Formula, System, Functional, Remark, Result
"aqueous cleavage of the Si-O bond of SiH-O at a corner of the cage Si4O6, whose other corners bear H (a cluster model of hydrogen silsesquioxane) by water", "+3 explicit H2O, pure H2O, associative", LC-ωPBE-D3(BJ)/SMD//B3LYP-D4, this method missed its lab check, Gibbs free energy barrier at 25 °C (largest rise from the reactants or any preceding minimum) 49.0 kJ mol⁻¹; common logarithm of the transition-state theory (TST) rate per bond per second in pure water at 25 °C 4.2
cleavage of the Ti–O bond by aqueous F⁻ in the Ti(OH)2F-OTi(OH)3 cluster model of TiO2, "1 M etchant, 3 more waters treated explicitly, bond from the metal to the incoming group forms first", r²SCAN-D4/SMD//B3LYP-D4, "this method missed its lab check; the metal has fewer neighbors than in many solids, so may react far more easily than its film; the metal may hold too few waters; ωB97M-V's barriers on metals are below measured ones; forms with a further bridge, which can be much lower, were left out", Gibbs free energy barrier at 25 °C (largest rise from the reactants or any preceding minimum) 42.1 kJ mol⁻¹; common logarithm of the transition-state theory (TST) rate per bond per second in 1 molar etchant at 25 °C 5.4
the aqueous cleavage of the Si-Si bond of SiH(SiH3)(OH)-SiH3 (a cluster model of silicon) by water, "3 further explicit waters, in pure water, an alternative to the lowest path found, direct path with no adduct", ωB97M-V/SMD//B3LYP-D4, this method missed its lab check, Gibbs free energy barrier at 25 °C (largest rise from the reactants or any preceding minimum) 103.3 kJ mol⁻¹
cleavage of the Si–Ge bond by aqueous F⁻ in the SiH2(GeH3)-GeH3 cluster model of SiGe, "3 additional explicit water molecules, 1 M etchant, associative mechanism", PBE0-D3(BJ)/SMD//B3LYP-D4, this method missed its lab check; ωB97M-V's barriers for Ge and SiGe are far above those from measured etch rates, Gibbs free energy barrier at 25 °C (largest rise from the reactants or any preceding minimum) 87.0 kJ mol⁻¹; common logarithm of the transition-state theory (TST) rate per bond per second in 1 molar etchant at 25 °C -2.4
hydrolysis of the Si–Cl bond of Si(OH)3-Cl in water, "competing direct path, no adduct formed, not the lowest path found, 3 extra explicit waters, pure water", DLPNO-CCSD(T)/CBS//B3LYP-D4 plus ωB97M-V/SMD solvation, this method missed its lab check, Gibbs free energy barrier at 25 °C (largest rise from the reactants or any preceding minimum) 45.9 kJ mol⁻¹
silicon–fluorine bond cleavage in SiF3-F by NH3 under aqueous conditions, "3 additional explicit water molecules, 1 M etchant, associative mechanism", PBE0-D3(BJ)/SMD//B3LYP-D4, this method missed its lab check, Gibbs free energy barrier at 25 °C (largest rise from the reactants or any preceding minimum) 77.7 kJ mol⁻¹; common logarithm of the transition-state theory (TST) rate per bond per second in 1 molar etchant at 25 °C -0.8
aqueous cleavage of the Ti-N bond of Ti(OH)3-NH2 (a cluster model of the oxidised surface of a nitride of Ti) by HO2⁻ (keeping its O-O bond), "1 M etchant, 3 more waters treated explicitly, bond from the metal to the incoming group forms first", ωB97M-V/C-PCM//B3LYP-D4, "this method missed its lab check; the metal has fewer neighbors than in many solids, so may react far more easily than its film; the metal may hold too few waters; ωB97M-V's barriers on metals are below measured ones", Gibbs free energy barrier at 25 °C (largest rise from the reactants or any preceding minimum) 49.7 kJ mol⁻¹; common logarithm of the transition-state theory (TST) rate per bond per second in 1 molar etchant at 25 °C 4.1
HF2⁻-induced Si–H bond rupture in Si(SiH3)(OH)2-H (a molecular model of silicon) in aqueous media, "3 additional explicit water molecules, 1 M etchant, associative mechanism", ωB97M-V/C-PCM//B3LYP-D4, this method missed its lab check, Gibbs free energy barrier at 25 °C (largest rise from the reactants or any preceding minimum) 49.7 kJ mol⁻¹; common logarithm of the transition-state theory (TST) rate per bond per second in 1 molar etchant at 25 °C 4.1
H3O⁺-assisted Si–N bond scission by HF in water at a corner SiF-NH unit of the silicon nitride cage cluster Si4(NH)6 with its remaining corners capped by H, "with 3 extra water molecules treated explicitly, 1 mol L⁻¹ preassembled etchant, via an associative pathway", r²SCAN-D4/SMD//B3LYP-D4, this method missed its lab check; ωB97M-V's Si-N barriers are far below those from measured etch rates, Gibbs free energy barrier at 25 °C (largest rise from the reactants or any preceding minimum) 10.1 kJ mol⁻¹; log10 of the Eyring rate constant per bond (s⁻¹) at 25 °C and 1 M preassociated etchant 11.0
"Sn silicate Sn-O bond cleavage by HF (Sn(OH)3-OSi(OH)3 cluster, water as solvent)", "alternative path (not the lowest found) with the incoming ligand adding to the metal first, 3 extra explicit waters, 1 M etchant", PBE0-D3(BJ)/SMD//B3LYP-D4, "this method missed its lab check; the metal has fewer neighbors than in many solids, so may react far more easily than its film; the metal may hold too few waters; ωB97M-V's barriers on metals are below measured ones; forms with a further bridge, which can be much lower, were left out", Gibbs free energy barrier at 25 °C (largest rise from the reactants or any preceding minimum) 44.0 kJ mol⁻¹
aqueous-phase scission of the indium–antimony bond in InCl2(H2O)-SbH2 (a molecular model for InSb) by the OH⁻ ion, "3 further explicit waters, etchant at 1 mol/L, an alternative to the lowest path found, hydrolysis", r²SCAN-D4/SMD//B3LYP-D4, "this method missed its lab check; the metal has fewer neighbors than in many solids, so may react far more easily than its film; the metal may hold too few waters; ωB97M-V's barriers on metals are below measured ones", Gibbs free energy barrier at 25 °C (largest rise from the reactants or any preceding minimum) 132.7 kJ mol⁻¹
H3PO4-assisted hydrolysis of the Ge–Ge bond in the germanium cluster model Ge(GeH3)(OH)2-GeH3 in aqueous solution, "extra explicit waters: 3, etchant: 1 M, mechanism: direct (no adduct), path: alternative to the lowest found", LC-ωPBE-D3(BJ)/SMD//B3LYP-D4, this method missed its lab check; ωB97M-V's barriers for Ge and SiGe are far above those from measured etch rates, Gibbs free energy barrier at 25 °C (largest rise from the reactants or any preceding minimum) 156.6 kJ mol⁻¹